Simulation summary

crystal	case	theory	remark	thermodynamic charge transition level ε(0/-1) referenced to the In0.5Ga0.5As valence band maximum [eV]
As dangling bond (backed by one As, one Ga and one In) with added SH near the interface of Al2O3 on As-terminated In0.5Ga0.5As(001)	1.3 Å deep in In0.5Ga0.5As, measured from interface 2, its As-terminated (001) bottom face adjoining Al2O3	HISS	one site in one model; a metastable level in HSE06; a lower structure may be missing; the passivant also bonds to other atoms; the passivant doesn't stay bonded at the defect; the defect moves or rebonds away from this site; a nearby site is lower; a lower state of another sort isn't counted; its depth differs with its charge; the same calculation in HSE06 missed its lab check	0.76